Calculated properties

rhombohedral perovskite KNbO<sub>3</sub> was studied in DFT-PBE, where its theoretical largest energy gap near the Fermi level equals 2.456 eV and its theoretical energy gap between occupied and unoccupied states equals 2.456 eV.